DFT results

* P2S8 (C2221, no. 20): r2SCAN+D4 crystallographic density Dx 2.07 g/cm3, energy relative to the most stable decomposition products 95 meV atom⁻¹
* Fe2S4V (Cc, no. 9): r2SCAN+rVV10 crystallographic density Dx 4.17 g/cm3, energy relative to the most stable decomposition products 50 meV atom⁻¹, cohesive energy (E_coh) 4.63 eV per atom
* hexagonal BaVS3 (P63/mmc): r²SCAN crystallographic density Dx 4.21 g/cm3, cohesive energy (E_coh) 4.75 eV per atom, total density of states (TDOS) at EF 0.43 per eV per atom [expt.: density = 4.28 g/cm³ (hexagonal, X-ray diffraction)]
* Co7Ni (Im-3m): PBE crystallographic density Dx 8.81 g/cm3, energy relative to the most stable decomposition products 105 meV atom⁻¹, cohesive energy (E_coh) 4.90 eV per atom, total density of states (TDOS) at EF 1.15 per eV per atom
* EuHfP2 (R-3m): r²SCAN crystallographic density Dx 7.63 g/cm3, energy relative to the most stable decomposition products -134 meV atom⁻¹, cohesive energy (E_coh) 5.35 eV per atom, total density of states (TDOS) at EF 0.48 per eV per atom
* B10Ho3Ta2 (C2/m, no. 12): PBE crystallographic density Dx 10.14 g/cm3, total density of states (TDOS) at EF 0.12 per eV per atom
* BaNaO4V (P3m1, no. 156): r2SCAN+rVV10 crystallographic density Dx 4.34 g/cm3, energy relative to the most stable decomposition products 21 meV atom⁻¹, cohesive energy (E_coh) 5.67 eV per atom
* Cs3GdI6 (R-3): PBE crystallographic density Dx 3.54 g/cm3, energy relative to the most stable decomposition products 21 meV atom⁻¹, cohesive energy (E_coh) 2.91 eV per atom
* CuLuMo2O8 (P-1, no. 2): r²SCAN crystallographic density Dx 6.23 g/cm3, energy relative to the most stable decomposition products 27 meV atom⁻¹, cohesive energy (E_coh) 5.79 eV per atom
* O7PtS2 (Pnc2, no. 30): r2SCAN+rVV10 crystallographic density Dx 3.69 g/cm3, energy relative to the most stable decomposition products 38 meV atom⁻¹, cohesive energy (E_coh) 4.24 eV per atom
* Ag2BiCs (I41/amd, no. 141): r2SCAN+rVV10 crystallographic density Dx 5.87 g/cm3, energy relative to the most stable decomposition products 264 meV atom⁻¹, cohesive energy (E_coh) 2.42 eV per atom
* Mn2FeB2 (P4/mbm): r²SCAN crystallographic density Dx 6.97 g/cm3, energy relative to the most stable decomposition products 37 meV atom⁻¹, cohesive energy (E_coh) 5.04 eV per atom, total density of states (TDOS) at EF 0.52 per eV per atom
* FeKLiS2 (Cm, no. 8): r²SCAN crystallographic density Dx 2.72 g/cm3, energy relative to the most stable decomposition products 8 meV atom⁻¹, cohesive energy (E_coh) 3.77 eV per atom
* NbPSe (Immm): r²SCAN crystallographic density Dx 6.38 g/cm3, energy relative to the most stable decomposition products 57 meV atom⁻¹, cohesive energy (E_coh) 4.95 eV per atom, total density of states (TDOS) at EF 0.35 per eV per atom
* Ca2IrN2 (I4/mmm): r²SCAN crystallographic density Dx 6.21 g/cm3
* LiMnN (F-43m, no. 216): r²SCAN crystallographic density Dx 4.22 g/cm3, cohesive energy (E_coh) 3.68 eV per atom
* Ca3N3V (P63/m, no. 176): r2SCAN+rVV10 crystallographic density Dx 3.09 g/cm3, energy relative to the most stable decomposition products 36 meV atom⁻¹, cohesive energy (E_coh) 4.98 eV per atom
* Cs3Se6Ta (P1, no. 1): r²SCAN crystallographic density Dx 4.49 g/cm3, energy relative to the most stable decomposition products 65 meV atom⁻¹, cohesive energy (E_coh) 3.58 eV per atom
* PtSeSn (R3, no. 146): PBE crystallographic density Dx 10.12 g/cm3, energy relative to the most stable decomposition products -80 meV atom⁻¹, cohesive energy (E_coh) 4.34 eV per atom
* K2O7Os2Sr (I4/mmm, no. 139): r²SCAN crystallographic density Dx 6.71 g/cm3, cohesive energy (E_coh) 5.07 eV per atom
* HfTi2Cr3Ge3 (Amm2): r²SCAN crystallographic density Dx 7.67 g/cm3, energy relative to the most stable decomposition products 36 meV atom⁻¹, cohesive energy (E_coh) 4.65 eV per atom, total density of states (TDOS) at EF 0.42 per eV per atom
* Ge2LaRh2 (I4/mmm, no. 139): r²SCAN crystallographic density Dx 8.71 g/cm3, energy relative to the most stable decomposition products -48 meV atom⁻¹, cohesive energy (E_coh) 5.48 eV per atom, total density of states (TDOS) at EF 0.48 per eV per atom
* Cr2O5 (C2/m, no. 12): r2SCAN+U crystallographic density Dx 3.31 g/cm3
* IrB3S3 (R3m): r²SCAN crystallographic density Dx 6.23 g/cm3, energy relative to the most stable decomposition products 95 meV atom⁻¹, cohesive energy (E_coh) 5.29 eV per atom
* C8ClK (P3m1, no. 156): r2SCAN+rVV10 crystallographic density Dx 1.98 g/cm3, energy relative to the most stable decomposition products 69 meV atom⁻¹, cohesive energy (E_coh) 6.78 eV per atom, total density of states (TDOS) at EF 0.00 per eV per atom
* LiPdS (P4/nmm, no. 129): r²SCAN crystallographic density Dx 5.16 g/cm3, cohesive energy (E_coh) 3.51 eV per atom, total density of states (TDOS) at EF 0.554 per eV per atom
* BaCsF3 (Pnma, no. 62): r²SCAN crystallographic density Dx 4.41 g/cm3, energy relative to the most stable decomposition products 56 meV atom⁻¹, cohesive energy (E_coh) 4.67 eV per atom
* Co2Pd8Si (P4/mmm): r²SCAN crystallographic density Dx 10.32 g/cm3, cohesive energy (E_coh) 4.44 eV per atom, total density of states (TDOS) at EF 0.75 per eV per atom
* Ba3H4O9Sn2 (C2, no. 5): r2SCAN+rVV10 crystallographic density Dx 6.09 g/cm3, energy relative to the most stable decomposition products 70 meV atom⁻¹, cohesive energy (E_coh) 4.79 eV per atom
* MoO8V2 (P1, no. 1): r2SCAN+rVV10 crystallographic density Dx 3.81 g/cm3, energy relative to the most stable decomposition products 25 meV atom⁻¹, cohesive energy (E_coh) 5.84 eV per atom
* Ir3LiSr2 (R-3m, no. 166), ISPIN = 1: r²SCAN crystallographic density Dx 10.89 g/cm3, cohesive energy (E_coh) 4.69 eV per atom, total density of states (TDOS) at EF 1.15 per eV per atom
* BaLiSb (P63/mmc, no. 194): r2SCAN+rVV10 crystallographic density Dx 4.66 g/cm3, energy relative to the most stable decomposition products -69 meV atom⁻¹, cohesive energy (E_coh) 3.36 eV per atom